bare Mo(110), Si atom (in SiH; bonded to H, and to 4 Mo of the surface) of the adsorbed product of the step SiH2* → SiH* + H* (earlier: SiH4 dissociates at its bond to H, then the fragment gives H to the face), coverage 0.89 per nm² / r2SCAN ΔSCF on r2SCAN+rVV10 geometries (remark: not checked against measurements; the product may have lower forms) / shift in Si 2p3/2 core ionisation energy (binding energy plus adsorbate-free surface work function) relative to silicon attached to 4 H in SiH₄ gas -3.91 eV / initial-state (IS) shift of the Si 2p3/2 core-electron binding energy from that of Si attached to 4 H in gaseous SiH₄, corrected by adding the adsorbate-free surface's work function 0.22 eV / Si 2p3/2 binding-energy shift due to final-state effects, relative to silicon bonded to 4 hydrogen atoms in gaseous SiH₄, after adding the work function of the surface without adsorbates -4.13 eV
bare, unpassivated (0001) surface of the α polymorph of Al₂O₃, Si atom (in Cl3Si; bonded to 3 Cl, and to O of the surface) of reacted SiCl4 (split into Cl3Si (on Al and O) and Cl (on Al)), coverage 0.73 × 10¹⁴ cm⁻² / HSE06 ΔSCF on r2SCAN+rVV10 geometries (remark: not checked against measurements; other products may be lower) / Si 2p3/2 XPS peak shift in binding energy, referenced to Si with 4 bonded Cl neighbours in SiCl₄ vapour -1.31 eV